First-principles data

With PET-MAD-S 1.6 (machine-learned potential), we obtain for the (101) surface of body-centered tetragonal elemental tin (No. 139) (t_film = 10.3 Å) a surface energy per unit area of 0.34 J/m2. In the lab, Sn (I41/amd) shows a mean surface energy of 0.685 J/m² (solid-vapour, at the melting point).

With PET-MAD-S 1.6 (machine-learned potential), we obtain for the (100) surface of tetragonal ZnTl₂F₄ (No. 139) (t_film = 4.1 Å) a surface energy per unit area of 0.28 J/m2.

Calculations on the (110) surface of tetragonal PdMoTiHf (No. 99) (t_film = 4.6 Å) with DFT (r2SCAN) yield a surface energy per unit area of 2.08 J/m2.

With DFT (r2SCAN), we obtain for the (100) surface of ScGa (Cmcm) (15.8 Å film) a surface energy per unit area of 1.65 J/m2.

With DFT (r2SCAN), we obtain for the (010) surface of orthorhombic Pt₅Cr (No. 65) (t_film = 11.7 Å) a surface energy per unit area of 1.80 J/m2.

Calculations on the (110) surface of cubic Al₂CuCo (No. 225) (t_film = 8.2 Å) with r2SCAN+rVV10 yield a surface energy per unit area of 1.80 J/m2.

Calculations on the (112̄0) surface of trigonal Zn₂TlRbSb₂ (No. 164) (t_film = 4.5 Å) with DFT (LDA) (remark: doubtful: it includes the strain energy of another functional's geometry) yield a surface energy per unit area of 0.54 J/m2.

With DFT (r2SCAN), we obtain for the (112̄0) surface of rhombohedral Zn₃Cd₂S₂Se₃ (No. 160) (t_film = 6.0 Å) a surface energy per unit area of 0.42 J/m2.

Calculations on the (112̄0) surface of hexagonal AuTi₄AsN₂ (No. 187) (t_film = 4.6 Å) with rev-vdW-DF2 (remark: doubtful: it includes the strain energy of another functional's geometry) yield a surface energy per unit area of 1.98 J/m2.

Calculations on the (0001) surface of MnFe4 (R-3m) (4.0 Å film) with WC (remark: doubtful: it includes the strain energy of another functional's geometry) yield a surface energy per unit area of 3.40 J/m2.

With hybrid DFT (HSE06), we obtain for the (110) surface of cubic PdBi₂ (No. 225) (t_film = 7.2 Å) (remark: doubtful: it includes the strain energy of another functional's geometry) a surface energy per unit area of 0.50 J/m2.

Calculations on the (010) surface of MnCoGe (Pnma) (5.6 Å film) with DFT-PBEsol yield a surface energy per unit area of 2.23 J/m2.